Calculations on FeCoF6 (space group R-3) with GGA-PBEsol yield a lowest optical phonon frequency at Γ (imaginary shown as negative) of 89.61 cm-1.